At the WC level, Zr2Nb4C3N3 [P3m1] (+2.4% biaxial strain in the (10-10) plane) shows a density of states within about 0.4 eV of the Fermi energy of 0.326 states/eV per atom.
At the rev-vdW-DF2 level, monoclinic ordered W0.25Mo0.75Se2 [Pm, #6] shows a density of states within about 0.4 eV of the Fermi energy of 0.287 states/eV per atom.
According to PBE, trigonal Fe6SnGe2Si3 [P3m1, #156] has a density of states within about 0.4 eV of the Fermi energy of 0.845 states/eV per atom, a spin polarization P close to the Fermi level of -59.95 % and a maximum atom-resolved spin moment of 1.168 Bohr magnetons.
According to r2SCAN+D3(BJ), BiNbTe4 [P21/m] (at 3 GPa) has a density of states within about 0.4 eV of the Fermi energy of 0.573 states/eV per atom.